Computed values

the Co-Cu compound Co3Cu [P-3m1] (biaxially strained by +0.75% in the (11-20) plane) was studied in MEAM (force field), where its energy relative to the unstrained cell equals 1.239 meV/atom and its mean in-plane stress, positive in tension equals 2.329 GPa.
Within GGA-PBE, orthorhombic LiInS2 (+1.5% shear deformation between [100] and [010]) is found to have an energy relative to the unstrained cell of 0.280 meV/atom and a shear stress of 0.257 GPa.